Simulation summary

Within PBE, a (001)-oriented film of indium tantalate (InTaO4) (ca. 8 Å thick) is found to have an E_vac − E_VBM of 6.6 eV.

Within PBEsol+D3, a 2D sheet of 4H-tin disulfide in #186 (2L) is found to have an E_vac − E_VBM of 7.0 eV. Experimentally, SnS2 (P-3m1) has an ionisation energy of 6.54 eV.

The (11-20) surface plane of GaAlNAs in #160 (5.4-Å-thick slab) was studied in r2SCAN, where its E_vac − E_VBM equals 5.2 eV.

Within rSCAN, a 2D sheet of lead iodide (PbI2) in #64 (number of layers: 1) is found to have an E_vac − E_VBM of 6.6 eV.

Within BLYP, the (010) surface plane of magnesium metavanadate (MgV2O6) in #12 (6.9-Å-thick slab) is found to have an E_vac − E_VBM of 7.4 eV.

Within PBE+D3(BJ), a 2D sheet of PtNiO4 in #12 (number of layers: 1) is found to have an E_vac − E_VBM of 7.3 eV.

Within PBEsol, the (110) surface plane of rock-salt potassium fluoride (9.4-Å-thick slab) is found to have an E_vac − E_VBM of 5.6 eV. In the lab, KF (Fm-3m) shows an ionisation energy of 10.44 eV (photoelectric threshold).

Within PBEsol, the (001) surface of moganite (SiO2) in C2/c (13.7 Å film) is found to have an E_vac − E_VBM of 6.8 eV. As measured, SiO2 (amorphous) has an ionisation energy of 9.4 eV.